Computed values

Q: What does r2SCAN+rVV10 give for Sb substituting for Te (site 3 of 5) in W4Se3Te5 (P3m1) (1 in 15) (remark: doubtful)?
A: The M_tot per cell is 0.495 μB and the max. atomic spin moment m_s is 0.095 μB.

Q: What does DFT-r2SCAN give for Y substituting for Ca in PbFCl-type CaHCl (P4/nmm) (1 in 8)?
A: The M_tot per cell is 1 μB and the max. atomic spin moment m_s is 0.235 μB.

Task: estimate the rVV10 result for S_Cl in SrH4O2Cl2 (#15) (on 1 of 8 sublattice sites).
Answer: M_tot per cell 1 μB and max. atomic spin moment m_s 0.490 μB

Q: What does DFT (LDA) give for Va_I× in YHBrI (#187) (32 atoms per supercell)?
A: The M_tot per cell is 1 μB and the max. atomic spin moment m_s is 0.096 μB.

Task: estimate the DFT-PBEsol result for S_i× in Li2US3 (#12) (36 atoms per supercell).
Answer: M_tot per cell 10 μB and max. atomic spin moment m_s 1.600 μB

Task: estimate the DFT-r2SCAN result for a neutral As-on-In antisite (site 4 of 6) in In6P3AsSb2 (Pm) (24-atom cell).
Answer: M_tot per cell 0.072 μB and max. atomic spin moment m_s 0.013 μB

Task: estimate the MS-B86bl result for Mo substituting for Nb (site 2 of 4) in VNb4O12 (P1) (1 in 8).
Answer: M_tot per cell 3 μB and max. atomic spin moment m_s 1.738 μB

Task: estimate the DFT-r2SCAN result for V substituting for Mo in FeMoO4 (F-43m) (1 in 4).
Answer: M_tot per cell 17 μB and max. atomic spin moment m_s 3.561 μB

Task: estimate the r2SCAN+rVV10 result for Cu_Ni in CaNi2O5 (#63) (25% Cu doping) (remark: not the ground state; doubtful).
Answer: M_tot per cell 5.903 μB

Q: What does DFT-PBEsol give for Cr_Ag in tetragonal AgInS2 (on 1 of 8 sublattice sites) (remark: doubtful: the moment doesn't fit the electron count, so bands are partly filled on this k-mesh)?
A: The M_tot per cell is 4.817 μB and the max. atomic spin moment m_s is 3.637 μB.

Task: estimate the DFT-PBEsol result for Ir_Ni in BaNiO2 (#63) (on 1 of 8 sublattice sites) (remark: doubtful).
Answer: M_tot per cell 0.325 μB and max. atomic spin moment m_s 0.100 μB

Q: What does DFT-PBEsol give for Va_Pt× (next to 1 Mn and 11 Pt) in MnPt8 (#139) (27 atoms per supercell) (remark: doubtful)?
A: The M_tot per cell is 11.33 μB.